Relaxed structures from a DFT study of SiH3N(CH3)2 adsorbed on Co/Si-terminated CoSi(100) precovered with 3.4 N(CH3)2 per nm²

They can include metastable forms and reference structures, such as a clean host or a free molecule. Learned potentials proposed many of the starting structures, and made any amorphous part.

A slab (C10Co48H33N5Si49), relaxed in rev-vdW-DF2 with the first 48 atoms held:
145
Lattice="12.4992 0 0 -3.1248 9.3744 0 0 0 27.5" pbc="T T F"
Co 0 2.219 6
Co 6.25 2.219 6
Co 3.125 5.344 6
Co 9.374 5.344 6
Co 0 8.469 6
Co 6.25 8.469 6
Si 0.983 0 6.055
Si 7.232 0 6.055
Si 4.107 3.125 6.055
Si 10.357 3.125 6.055
Si 0.983 6.25 6.055
Si 7.232 6.25 6.055
Si 4.687 0.58 6.874
Si 10.937 0.58 6.874
Co 2.468 1.562 6.929
Co 8.718 1.562 6.929
Si 1.562 3.704 6.874
Si 7.812 3.704 6.874
Co -0.657 4.687 6.929
Co 5.593 4.687 6.929
Si -1.562 6.829 6.874
Si 4.687 6.829 6.874
Co 2.468 7.812 6.929
Co 8.718 7.812 6.929
Co 4.687 2.468 8.21
Co 10.937 2.468 8.21
Co 1.562 5.593 8.21
Co 7.812 5.593 8.21
Co -1.562 8.718 8.21
Co 4.687 8.718 8.21
Si 0.58 1.562 8.264
Si 6.829 1.562 8.264
Si 3.704 4.687 8.264
Si 9.954 4.687 8.264
Si 0.58 7.812 8.264
Si 6.829 7.812 8.264
Co 5.344 0 9.138
Co 11.594 0 9.138
Si 3.125 0.983 9.084
Si 9.374 0.983 9.084
Co 2.219 3.125 9.138
Co 8.469 3.125 9.138
Si 0 4.107 9.084
Si 6.25 4.107 9.084
Co -0.906 6.25 9.138
Co 5.344 6.25 9.138
Si 3.125 7.232 9.084
Si 9.374 7.232 9.084
Co 0.012 2.218 10.432
Co 6.261 2.214 10.422
Co 9.383 5.343 10.416
Co 3.141 5.352 10.414
Co 0.021 8.471 10.418
Co 6.262 8.476 10.419
Si 0.986 0.001 10.479
Si 4.113 3.102 10.501
Si 10.358 3.117 10.482
Si 7.231 6.246 10.466
Si 0.985 6.256 10.501
Si 4.111 9.366 10.503
Si 4.703 0.562 11.329
Si 10.933 0.562 11.339
Co 2.495 1.523 11.315
Co 8.724 1.542 11.33
Si 1.563 3.696 11.28
Si 7.807 3.666 11.334
Co -0.641 4.663 11.337
Co 5.6 4.655 11.312
Si -1.55 6.815 11.3
Si 4.697 6.809 11.331
Co 8.727 7.803 11.304
Co 2.47 7.81 11.358
Co 10.945 2.481 12.594
Co 1.606 5.604 12.607
Co 7.809 5.586 12.561
Co -1.516 8.732 12.579
Co 4.752 8.72 12.626
Co 4.733 2.442 12.655
Si 3.733 4.646 12.742
Si 9.927 4.661 12.737
Si 0.589 1.548 12.828
Si 6.856 1.536 12.791
Si 6.85 7.761 12.787
Si 0.591 7.786 12.855
Co 2.191 3.095 13.355
Si 9.438 7.164 13.441
Co 8.479 3.025 13.519
Si 0.072 4.024 13.54
Co 5.346 6.148 13.485
Co -0.962 6.215 13.48
Co 8.515 9.264 13.477
Si 3.15 0.933 13.559
Si 6.311 4.054 13.609
Si 3.211 7.098 13.579
Co 2.284 9.226 13.565
Si 9.485 0.913 13.66
H 3.136 9.331 14.793
N 10.627 0.364 15.133
N 7.31 3.635 15.145
N -0.534 4.942 15.061
N 4.101 6.507 15.145
H 3.26 4.563 15.239
H 11.343 2.33 15.301
H 10.033 4.116 15.307
H 6.537 1.709 15.447
H 8.06 5.609 15.37
H 1.375 5.76 15.382
H 6.886 7.743 15.476
H -1.118 8.103 15.547
N 2.953 0.624 15.551
H 4.776 8.45 15.647
Si 1.514 9.203 15.634
H 0.903 0.105 15.662
C 10.802 4.64 15.893
C 3.757 5.293 15.894
C 11.086 1.49 15.951
H 1.925 2.428 15.965
C 6.914 2.546 16.035
H 3.713 2.551 15.96
C 7.657 4.794 15.983
C 0.533 5.382 15.964
C 7.318 8.59 16.023
C -1.248 9.095 16.001
C 4.442 7.529 16.138
C 2.864 1.92 16.252
H 4.674 4.83 16.298
H 10.381 5.583 16.278
H 1.229 7.893 16.287
H 8.298 8.274 16.424
H 11.973 1.209 16.544
H 6.758 5.161 16.514
H 7.781 2.2 16.628
H 0.866 4.542 16.608
H 0.161 6.186 16.62
H 10.29 1.799 16.656
H 6.125 2.874 16.741
H 8.395 4.498 16.745
H 3.089 5.529 16.743
H 5.224 0.612 16.779
H 11.086 4.012 16.758
H 5.241 7.157 16.799
H 3.565 7.748 16.778
H 6.669 8.859 16.878
H -1.224 9.011 17.103
H 2.886 1.766 17.345

A slab (C10Co48H33N5Si49), relaxed in rev-vdW-DF2 with the first 48 atoms held:
145
Lattice="12.4992 0 0 -3.1248 9.3744 0 0 0 27.5" pbc="T T F"
Co 0 2.219 6
Co 6.25 2.219 6
Co 3.125 5.344 6
Co 9.374 5.344 6
Co 0 8.469 6
Co 6.25 8.469 6
Si 0.983 0 6.055
Si 7.232 0 6.055
Si 4.107 3.125 6.055
Si 10.357 3.125 6.055
Si 0.983 6.25 6.055
Si 7.232 6.25 6.055
Si 4.687 0.58 6.874
Si 10.937 0.58 6.874
Co 2.468 1.562 6.929
Co 8.718 1.562 6.929
Si 1.562 3.704 6.874
Si 7.812 3.704 6.874
Co -0.657 4.687 6.929
Co 5.593 4.687 6.929
Si -1.562 6.829 6.874
Si 4.687 6.829 6.874
Co 2.468 7.812 6.929
Co 8.718 7.812 6.929
Co 4.687 2.468 8.21
Co 10.937 2.468 8.21
Co 1.562 5.593 8.21
Co 7.812 5.593 8.21
Co -1.562 8.718 8.21
Co 4.687 8.718 8.21
Si 0.58 1.562 8.264
Si 6.829 1.562 8.264
Si 3.704 4.687 8.264
Si 9.954 4.687 8.264
Si 0.58 7.812 8.264
Si 6.829 7.812 8.264
Co 5.344 0 9.138
Co 11.594 0 9.138
Si 3.125 0.983 9.084
Si 9.374 0.983 9.084
Co 2.219 3.125 9.138
Co 8.469 3.125 9.138
Si 0 4.107 9.084
Si 6.25 4.107 9.084
Co -0.906 6.25 9.138
Co 5.344 6.25 9.138
Si 3.125 7.232 9.084
Si 9.374 7.232 9.084
Co 0.014 2.223 10.434
Co 6.254 2.22 10.424
Co 3.146 5.337 10.41
Co 9.381 5.338 10.419
Co 0.019 8.485 10.428
Co 6.269 8.478 10.414
Si 0.987 0.018 10.483
Si 4.107 3.112 10.518
Si 10.36 3.114 10.487
Si 0.986 6.243 10.485
Si 7.23 6.24 10.469
Si 4.115 9.367 10.49
Si 4.698 0.572 11.296
Si 10.938 0.568 11.337
Co 8.732 1.547 11.321
Si 1.572 3.691 11.298
Si 7.806 3.667 11.34
Co -0.643 4.665 11.338
Co 5.595 4.665 11.331
Si -1.555 6.814 11.296
Si 4.695 6.808 11.324
Co 2.49 7.764 11.305
Co 8.722 7.799 11.298
Co 2.473 1.567 11.397
Co 10.96 2.486 12.615
Co 1.607 5.567 12.583
Co 7.805 5.58 12.579
Co -1.544 8.723 12.57
Co 4.755 8.733 12.596
Co 4.733 2.459 12.677
Si 9.924 4.653 12.748
Si 6.867 1.532 12.788
Si 3.734 4.652 12.79
Si 0.59 7.772 12.81
Si 6.851 7.767 12.768
Si 0.586 1.531 12.859
Si 9.428 7.152 13.437
Co 2.242 9.287 13.35
Co 8.479 3.014 13.527
Si 0.047 4.043 13.547
Co -0.96 6.213 13.471
Co 5.343 6.188 13.497
Si 3.214 7.151 13.543
Co 8.499 9.255 13.475
Si 3.211 0.813 13.562
Co 2.2 3.061 13.583
Si 6.307 4.064 13.623
Si 9.469 0.905 13.654
H 2.071 3.878 14.829
N 10.575 0.321 15.126
N 7.278 3.527 15.148
N -0.494 4.99 15.076
N 4.095 6.769 15.159
H 11.346 2.264 15.341
H 1.382 5.923 15.325
H 6.496 1.583 15.352
H 10.119 4.087 15.355
H 3.676 4.721 15.444
H 6.74 7.717 15.445
H 8.041 5.481 15.453
H 4.533 8.826 15.464
H -2.304 9.341 15.461
N 2.859 0.522 15.575
Si 2.472 2.334 15.666
H -1.184 7.993 15.678
C 10.874 4.638 15.933
C 0.547 5.561 15.937
H 4.929 0.69 15.953
C 11.044 1.423 15.972
C 6.851 2.404 15.988
C 7.666 4.632 16.039
C 3.885 5.614 16.034
C 4.228 7.941 16.038
H 1.152 8.403 16.005
C 7.247 8.527 15.989
C -1.387 9.034 15.98
C 4.077 0.078 16.268
H 10.417 5.56 16.331
H 8.228 8.149 16.333
H 3.643 2.814 16.474
H 0.131 6.409 16.509
H 3.262 8.145 16.534
H 11.904 1.107 16.582
H 7.705 2.037 16.585
H 1.323 2.359 16.638
H 6.796 4.965 16.634
H 4.802 5.43 16.619
H 10.237 1.75 16.658
H 6.039 2.71 16.677
H 8.442 4.293 16.743
H 0.907 4.81 16.668
H -1.296 4.015 16.786
H 3.064 5.789 16.756
H 4.96 7.735 16.83
H 6.661 8.808 16.882
H -1.528 9.096 17.075
H 3.955 0.167 17.363

A slab (C10Co48H33N5Si49), relaxed in rev-vdW-DF2 with the first 48 atoms held:
145
Lattice="12.4992 0 0 -3.1248 9.3744 0 0 0 27.5" pbc="T T F"
Co 0 2.219 6
Co 6.25 2.219 6
Co 3.125 5.344 6
Co 9.374 5.344 6
Co 0 8.469 6
Co 6.25 8.469 6
Si 0.983 0 6.055
Si 7.232 0 6.055
Si 4.107 3.125 6.055
Si 10.357 3.125 6.055
Si 0.983 6.25 6.055
Si 7.232 6.25 6.055
Si 4.687 0.58 6.874
Si 10.937 0.58 6.874
Co 2.468 1.562 6.929
Co 8.718 1.562 6.929
Si 1.562 3.704 6.874
Si 7.812 3.704 6.874
Co -0.657 4.687 6.929
Co 5.593 4.687 6.929
Si -1.562 6.829 6.874
Si 4.687 6.829 6.874
Co 2.468 7.812 6.929
Co 8.718 7.812 6.929
Co 4.687 2.468 8.21
Co 10.937 2.468 8.21
Co 1.562 5.593 8.21
Co 7.812 5.593 8.21
Co -1.562 8.718 8.21
Co 4.687 8.718 8.21
Si 0.58 1.562 8.264
Si 6.829 1.562 8.264
Si 3.704 4.687 8.264
Si 9.954 4.687 8.264
Si 0.58 7.812 8.264
Si 6.829 7.812 8.264
Co 5.344 0 9.138
Co 11.594 0 9.138
Si 3.125 0.983 9.084
Si 9.374 0.983 9.084
Co 2.219 3.125 9.138
Co 8.469 3.125 9.138
Si 0 4.107 9.084
Si 6.25 4.107 9.084
Co -0.906 6.25 9.138
Co 5.344 6.25 9.138
Si 3.125 7.232 9.084
Si 9.374 7.232 9.084
Co 0.016 2.221 10.411
Co 6.261 2.219 10.424
Co 3.137 5.347 10.434
Co 9.394 5.345 10.405
Co 0.008 8.483 10.433
Co 6.261 8.456 10.411
Si 0.979 0.002 10.491
Si 4.114 3.131 10.493
Si 10.362 3.109 10.466
Si 7.234 6.237 10.49
Si 0.994 6.261 10.486
Si 4.104 9.355 10.501
Si 10.938 0.536 11.326
Si 4.704 0.577 11.308
Co 8.724 1.514 11.299
Si 1.56 3.707 11.316
Si 7.829 3.681 11.282
Co -0.64 4.681 11.293
Si -1.571 6.807 11.333
Si 4.703 6.8 11.329
Co 8.722 7.784 11.316
Co 2.45 1.58 11.357
Co 5.633 4.654 11.356
Co 2.492 7.786 11.37
Co 4.721 2.499 12.605
Co 10.963 2.454 12.553
Co 1.596 5.616 12.618
Co 7.89 5.597 12.598
Co -1.567 8.708 12.604
Co 4.736 8.721 12.615
Si 9.996 4.651 12.738
Si 0.567 1.502 12.841
Si 3.696 4.666 12.782
Si 0.556 7.778 12.75
Si 6.837 7.754 12.78
Si 6.843 1.548 12.862
Co 8.501 3.059 13.362
Si 3.2 0.925 13.452
Si 9.438 0.921 13.545
Si 0.037 4.05 13.451
Co -0.902 6.136 13.517
Co 5.314 6.165 13.501
Co 8.456 9.258 13.501
Co 2.154 9.357 13.482
Co 2.179 3.02 13.569
Si 6.42 4.028 13.552
Si 3.243 7.185 13.63
Si 9.432 7.151 13.627
H 2.385 3.697 14.903
N 10.379 0.455 15.094
N 5.836 4.826 15.106
N -2.096 6.52 15.133
N 2.601 8.162 15.087
H 11.148 2.423 15.324
H 4.223 3.496 15.324
H 9.563 4.569 15.317
H 4.441 9.158 15.342
H 7.603 5.938 15.412
H 0.779 7.136 15.357
H 6.359 7.939 15.41
H -1.352 8.464 15.522
H 1.01 1.003 15.747
Si 1.893 2.213 15.721
C 10.777 1.595 15.939
C 4.864 4.123 15.945
C 10.083 5.323 15.93
C 1.482 7.753 15.934
C 3.592 8.827 15.946
C 6.855 5.39 15.994
C 6.872 8.726 15.979
H 1.451 5.078 16.056
C -1.707 7.586 16.07
H 3.188 1.712 16.343
H -1.485 4.873 16.311
H 0.96 8.648 16.311
H 6.256 0.335 16.424
H 7.775 8.298 16.448
H 9.907 1.945 16.53
H 4.247 4.843 16.512
H 11.572 1.283 16.628
H 7.352 4.583 16.567
H 5.389 3.465 16.664
H 6.377 6.076 16.715
H -0.917 7.225 16.748
H -2.575 7.882 16.689
H 3.942 8.136 16.738
H 9.442 5.592 16.788
H 1.85 7.17 16.798
H 6.204 9.083 16.785
N 1.088 3.215 16.933
C 1.321 4.634 17.052
H 0.458 5.131 17.536
H 2.218 4.88 17.665
H 0.699 1.506 18.107
C 0.861 2.588 18.224
H -0.032 3.018 18.716
H 1.721 2.722 18.915

A slab (C10Co48H33N5Si49), relaxed in rev-vdW-DF2 with the first 48 atoms held:
145
Lattice="12.4992 0 0 -3.1248 9.3744 0 0 0 27.5" pbc="T T F"
Co 0 2.219 6
Co 6.25 2.219 6
Co 3.125 5.344 6
Co 9.374 5.344 6
Co 0 8.469 6
Co 6.25 8.469 6
Si 0.983 0 6.055
Si 7.232 0 6.055
Si 4.107 3.125 6.055
Si 10.357 3.125 6.055
Si 0.983 6.25 6.055
Si 7.232 6.25 6.055
Si 4.687 0.58 6.874
Si 10.937 0.58 6.874
Co 2.468 1.562 6.929
Co 8.718 1.562 6.929
Si 1.562 3.704 6.874
Si 7.812 3.704 6.874
Co -0.657 4.687 6.929
Co 5.593 4.687 6.929
Si -1.562 6.829 6.874
Si 4.687 6.829 6.874
Co 2.468 7.812 6.929
Co 8.718 7.812 6.929
Co 4.687 2.468 8.21
Co 10.937 2.468 8.21
Co 1.562 5.593 8.21
Co 7.812 5.593 8.21
Co -1.562 8.718 8.21
Co 4.687 8.718 8.21
Si 0.58 1.562 8.264
Si 6.829 1.562 8.264
Si 3.704 4.687 8.264
Si 9.954 4.687 8.264
Si 0.58 7.812 8.264
Si 6.829 7.812 8.264
Co 5.344 0 9.138
Co 11.594 0 9.138
Si 3.125 0.983 9.084
Si 9.374 0.983 9.084
Co 2.219 3.125 9.138
Co 8.469 3.125 9.138
Si 0 4.107 9.084
Si 6.25 4.107 9.084
Co -0.906 6.25 9.138
Co 5.344 6.25 9.138
Si 3.125 7.232 9.084
Si 9.374 7.232 9.084
Co 0.016 2.225 10.417
Co 6.265 2.215 10.426
Co 9.392 5.344 10.41
Co 3.138 5.352 10.427
Co 0.004 8.468 10.428
Co 6.261 8.461 10.412
Si 0.974 -0.001 10.484
Si 4.116 3.119 10.486
Si 10.361 3.113 10.473
Si 7.235 6.233 10.495
Si 0.991 6.264 10.486
Si 4.105 9.361 10.505
Si 10.938 0.544 11.328
Si 4.692 0.569 11.324
Co 2.469 1.544 11.302
Co 8.724 1.518 11.308
Si 1.556 3.707 11.299
Si 7.829 3.678 11.293
Co -0.639 4.681 11.307
Co 5.632 4.653 11.347
Si -1.572 6.805 11.335
Si 4.711 6.819 11.315
Co 8.719 7.782 11.314
Co 2.492 7.801 11.369
Co 4.721 2.486 12.6
Co 10.964 2.46 12.56
Co 1.601 5.649 12.613
Co 7.879 5.588 12.615
Co -1.574 8.719 12.592
Co 4.744 8.741 12.631
Si 3.702 4.693 12.721
Si 0.542 7.801 12.749
Si 9.994 4.641 12.762
Si 6.841 7.762 12.78
Si 0.596 1.529 12.859
Si 6.833 1.53 12.866
Co 2.2 3.097 13.396
Co 8.478 3.057 13.388
Si 3.163 0.97 13.468
Si 0.089 4.064 13.472
Co -0.911 6.146 13.516
Co 5.322 6.183 13.476
Co 8.473 9.262 13.484
Co 2.11 9.35 13.543
Si 9.466 0.944 13.578
Si 6.363 4.011 13.558
Si 3.259 7.179 13.591
Si 9.416 7.159 13.612
N 10.468 0.442 15.102
N 5.674 4.819 15.08
N -2.106 6.591 15.127
N 2.591 8.035 15.091
H 3.795 3.818 15.199
H 11.295 2.383 15.298
H 0.837 6.865 15.312
H 9.567 4.643 15.371
H 6.373 7.964 15.419
H -1.337 8.545 15.44
H 4.363 9.145 15.383
H 7.498 5.79 15.486
C 11.02 1.527 15.928
C 4.571 4.242 15.857
C 1.581 7.39 15.931
C 6.682 5.306 16.031
C 10.045 5.436 15.969
C -1.71 7.693 16.023
C 3.562 8.694 15.978
C 6.915 8.73 15.989
H 1.879 1.701 16.262
H -1.539 5.022 16.425
H 11.92 1.169 16.458
H 4.941 3.428 16.509
H 0.735 4.045 16.531
H 4.111 5.02 16.491
H 7.795 8.262 16.464
H 6.179 0.115 16.552
H 7.09 4.468 16.631
H 2.058 6.648 16.6
H -2.578 8.024 16.625
H 1.079 8.149 16.553
H 10.278 1.856 16.68
H 6.222 6.034 16.722
H -0.93 7.35 16.719
H 3.995 7.966 16.692
H 9.356 5.738 16.779
H 6.258 9.118 16.79
H 3.507 1.311 16.853
C 2.477 1.553 17.177
H 2.077 0.668 17.718
N 2.47 2.755 17.992
Si 1.095 3.801 17.96
H -0.133 3.267 18.653
H 1.48 5.068 18.651
H 4.361 2.442 18.863
C 3.32 2.659 19.165
H 3.32 3.608 19.72
H 3.003 1.854 19.86

A slab (C10Co48H33N5Si49), relaxed in rev-vdW-DF2 with the first 48 atoms held:
145
Lattice="12.4992 0 0 -3.1248 9.3744 0 0 0 30" pbc="T T F"
Co 0 2.219 6
Co 6.25 2.219 6
Co 3.125 5.344 6
Co 9.374 5.344 6
Co 0 8.469 6
Co 6.25 8.469 6
Si 0.983 0 6.055
Si 7.232 0 6.055
Si 4.107 3.125 6.055
Si 10.357 3.125 6.055
Si 0.983 6.25 6.055
Si 7.232 6.25 6.055
Si 4.687 0.58 6.874
Si 10.937 0.58 6.874
Co 2.468 1.562 6.929
Co 8.718 1.562 6.929
Si 1.562 3.704 6.874
Si 7.812 3.704 6.874
Co -0.657 4.687 6.929
Co 5.593 4.687 6.929
Si -1.562 6.829 6.874
Si 4.687 6.829 6.874
Co 2.468 7.812 6.929
Co 8.718 7.812 6.929
Co 4.687 2.468 8.21
Co 10.937 2.468 8.21
Co 1.562 5.593 8.21
Co 7.812 5.593 8.21
Co -1.562 8.718 8.21
Co 4.687 8.718 8.21
Si 0.58 1.562 8.264
Si 6.829 1.562 8.264
Si 3.704 4.687 8.264
Si 9.954 4.687 8.264
Si 0.58 7.812 8.264
Si 6.829 7.812 8.264
Co 5.344 0 9.139
Co 11.594 0 9.139
Si 3.125 0.983 9.084
Si 9.374 0.983 9.084
Co 2.219 3.125 9.139
Co 8.469 3.125 9.139
Si 0 4.107 9.084
Si 6.25 4.107 9.084
Co -0.906 6.25 9.139
Co 5.344 6.25 9.139
Si 3.125 7.232 9.084
Si 9.374 7.232 9.084
Co 0.017 2.226 10.417
Co 6.265 2.215 10.427
Co 9.393 5.344 10.411
Co 3.138 5.352 10.427
Co 0.004 8.468 10.429
Co 6.26 8.461 10.412
Si 0.975 0.001 10.485
Si 4.115 3.119 10.486
Si 10.362 3.114 10.473
Si 7.236 6.233 10.495
Si 0.99 6.265 10.486
Si 4.105 9.362 10.505
Si 10.938 0.544 11.328
Si 4.689 0.57 11.326
Co 2.469 1.545 11.305
Co 8.724 1.519 11.307
Si 1.556 3.707 11.302
Si 7.83 3.679 11.293
Co -0.638 4.681 11.31
Co 5.632 4.653 11.346
Si -1.571 6.805 11.336
Si 4.711 6.82 11.315
Co 8.72 7.782 11.313
Co 2.492 7.803 11.369
Co 4.72 2.485 12.599
Co 10.965 2.459 12.559
Co 7.88 5.588 12.616
Co 1.6 5.652 12.613
Co -1.574 8.719 12.593
Co 4.745 8.742 12.632
Si 3.7 4.693 12.718
Si 0.541 7.805 12.749
Si 9.996 4.641 12.764
Si 6.841 7.762 12.781
Si 0.599 1.53 12.862
Si 6.833 1.53 12.864
Co 2.2 3.101 13.402
Co 8.479 3.057 13.388
Si 3.159 0.976 13.485
Si 0.091 4.065 13.481
Co -0.911 6.148 13.522
Co 5.322 6.182 13.475
Co 8.474 9.263 13.482
Co 2.109 9.354 13.547
Si 9.468 0.946 13.579
Si 6.363 4.01 13.555
Si 3.259 7.178 13.587
Si 9.417 7.161 13.615
N 10.477 0.442 15.1
N 5.673 4.815 15.079
N -2.107 6.595 15.131
N 2.591 8.033 15.086
H 3.792 3.819 15.193
H 11.296 2.387 15.29
H 0.829 6.875 15.303
H 9.563 4.647 15.372
H 6.38 7.967 15.426
H 4.366 9.136 15.384
H 7.501 5.779 15.48
H -1.335 8.55 15.458
C 11.049 1.522 15.919
C 4.569 4.237 15.853
C 1.581 7.384 15.924
C 6.683 5.302 16.029
C 10.042 5.437 15.971
C -1.711 7.693 16.033
C 3.564 8.685 15.977
C 6.926 8.734 15.993
H 11.972 1.167 16.41
H -1.543 5.022 16.426
H 4.937 3.418 16.503
H 4.112 5.018 16.487
H 7.805 8.266 16.466
H 6.182 0.103 16.556
H 7.087 4.466 16.634
H 2.058 6.628 16.576
H -2.579 8.019 16.636
H 1.09 8.139 16.56
H 10.329 1.837 16.7
H 6.228 6.037 16.714
H -0.933 7.343 16.727
H 3.996 7.951 16.686
H 9.357 5.739 16.785
H 6.272 9.127 16.795
H 0.615 4.506 17.057
H 0.55 2.842 17.698
H 2.095 3.727 17.672
C 1.008 3.83 17.845
H 0.965 6.416 18.827
N 0.753 4.316 19.192
H 2.458 5.553 19.29
C 1.368 5.604 19.467
H 10.566 4.505 19.653
H 11.659 2.358 19.832
Si -0.655 3.821 20.064
H 1.211 5.89 20.517
H -0.432 4.127 21.506

A slab (C10Co48H33N5Si49), relaxed in rev-vdW-DF2 with the first 48 atoms held:
145
Lattice="12.4992 0 0 -3.1248 9.3744 0 0 0 30" pbc="T T F"
Co 0 2.219 6
Co 6.25 2.219 6
Co 3.125 5.344 6
Co 9.374 5.344 6
Co 0 8.469 6
Co 6.25 8.469 6
Si 0.983 0 6.055
Si 7.232 0 6.055
Si 4.107 3.125 6.055
Si 10.357 3.125 6.055
Si 0.983 6.25 6.055
Si 7.232 6.25 6.055
Si 4.687 0.58 6.874
Si 10.937 0.58 6.874
Co 2.468 1.562 6.929
Co 8.718 1.562 6.929
Si 1.562 3.704 6.874
Si 7.812 3.704 6.874
Co -0.657 4.687 6.929
Co 5.593 4.687 6.929
Si -1.562 6.829 6.874
Si 4.687 6.829 6.874
Co 2.468 7.812 6.929
Co 8.718 7.812 6.929
Co 4.687 2.468 8.21
Co 10.937 2.468 8.21
Co 1.562 5.593 8.21
Co 7.812 5.593 8.21
Co -1.562 8.718 8.21
Co 4.687 8.718 8.21
Si 0.58 1.562 8.264
Si 6.829 1.562 8.264
Si 3.704 4.687 8.264
Si 9.954 4.687 8.264
Si 0.58 7.812 8.264
Si 6.829 7.812 8.264
Co 5.344 0 9.139
Co 11.594 0 9.139
Si 3.125 0.983 9.084
Si 9.374 0.983 9.084
Co 2.219 3.125 9.139
Co 8.469 3.125 9.139
Si 0 4.107 9.084
Si 6.25 4.107 9.084
Co -0.906 6.25 9.139
Co 5.344 6.25 9.139
Si 3.125 7.232 9.084
Si 9.374 7.232 9.084
Co 0.016 2.226 10.416
Co 6.265 2.215 10.426
Co 9.392 5.344 10.41
Co 3.138 5.352 10.426
Co 0.005 8.469 10.427
Co 6.26 8.46 10.411
Si 0.975 0.001 10.483
Si 4.116 3.118 10.484
Si 10.362 3.114 10.472
Si 7.235 6.233 10.493
Si 0.991 6.264 10.485
Si 4.105 9.361 10.504
Si 10.937 0.544 11.326
Si 4.689 0.569 11.325
Co 2.47 1.545 11.305
Co 8.723 1.518 11.306
Si 1.556 3.706 11.302
Si 7.829 3.679 11.292
Co -0.638 4.681 11.309
Co 5.632 4.652 11.346
Si -1.571 6.805 11.335
Si 4.71 6.819 11.315
Co 8.719 7.781 11.312
Co 2.491 7.802 11.367
Co 4.721 2.486 12.599
Co 10.964 2.46 12.557
Co 7.879 5.588 12.615
Co 1.6 5.651 12.612
Co -1.574 8.72 12.589
Co 4.742 8.74 12.631
Si 3.701 4.692 12.718
Si 0.542 7.805 12.748
Si 9.995 4.642 12.765
Si 6.84 7.762 12.777
Si 0.598 1.531 12.858
Si 6.833 1.529 12.863
Co 2.2 3.1 13.4
Co 8.478 3.058 13.387
Si 3.162 0.974 13.483
Si 0.091 4.065 13.478
Co -0.91 6.15 13.517
Co 5.321 6.183 13.477
Co 8.472 9.265 13.477
Co 2.112 9.35 13.545
Si 9.464 0.944 13.574
Si 6.363 4.011 13.557
Si 3.256 7.176 13.59
Si 9.415 7.161 13.608
N 10.475 0.443 15.095
N 5.675 4.819 15.082
N -2.097 6.607 15.123
N 2.592 8.033 15.092
H 3.803 3.809 15.197
H 11.239 2.408 15.282
H 0.824 6.886 15.309
H 9.591 4.655 15.384
H 6.374 7.97 15.411
H -1.341 8.572 15.429
H 4.373 9.129 15.383
H 7.502 5.788 15.485
C 11.034 1.533 15.911
C 4.571 4.241 15.858
C 1.572 7.399 15.93
C 6.684 5.308 16.032
C 10.061 5.456 15.975
C -1.709 7.718 16.012
C 3.568 8.686 15.978
C 6.934 8.726 15.98
H 11.981 1.209 16.378
H -1.519 5.057 16.439
H 7.818 8.243 16.428
H 4.943 3.434 16.517
H 4.103 5.024 16.481
H 1.078 8.165 16.55
H 6.191 0.111 16.551
H 7.09 4.472 16.636
H 2.036 6.648 16.6
H -2.582 8.044 16.609
H 10.321 1.82 16.708
H 6.226 6.04 16.72
H -0.932 7.383 16.713
H 3.996 7.956 16.693
H 9.369 5.761 16.782
H 6.295 9.109 16.799
H 9.117 9.228 18.472
H 8.292 7.777 19.112
H -0.707 6.755 19.152
C 8.808 8.705 19.4
H 1.735 0.773 19.838
H 8.078 9.355 19.916
H 9.716 5.84 19.992
Si -1.753 6.893 20.226
N -2.568 8.415 20.273
C 1.275 0.234 20.691
H 0.588 0.936 21.196
H -1.052 9.35 21.402
H -1.058 6.698 21.532
